Computed values

MgRu2CoC [P4/mmm, no. 123]
functional: hybrid DFT (HSE06)
density of states N(E) averaged over approximately EF ± 0.2 eV: 0.401 states/eV per atom
polycrystalline shear modulus in the Voigt-Reuss-Hill approximation: 147.8 GPa
Young's modulus E in the Hill approximation: 368.9 GPa
elastic constant C11: 547.7 GPa
elastic constant C12: 100.4 GPa
elastic constant C13: 122.9 GPa

Sb2GeTe4 [I-4m2, no. 119]
functional: DFT (r2SCAN)
V/N: 31.8 Å3/atom

CIF3 [Cmc21]
functional: HSE06+D3
lattice parameter a: 8.097 Å
unit-cell parameter b: 10.81 Å
c: 4.910 Å
volumetric mass density: 3.027 g/cm³
mean nearest-neighbour (NN) spacing: 1.495 Å
minimum first-shell distance around C: 1.334 Å

GdCoAl5 [P4/mmm, no. 123]
functional: PET-OMat-S (machine-learned potential)
E_form: -0.46 eV per atom

Cr2Ga2SeS5 [Cm], spins ferromagnetic
functional: r2SCAN+rVV10
net spin moment: 0.60 Bohr magnetons per atom

Fe4Ni5 [I4/mmm, no. 139]
functional: hybrid DFT (HSE06)
remark: doubtful: it relaxed to a cell whose proportions differ from the given one's by over 8%
E_form: -0.20 eV per atom

MgSn3C [Pm-3m, no. 221]
functional: WC
density of states N(E) averaged over approximately EF ± 0.2 eV: 0.620 states/eV per atom

RbSO4F [P-1, no. 2]
functional: DFT (r2SCAN)
remark: doubtful
direction-averaged hole mass mh (harmonic mean): 7.130 m₀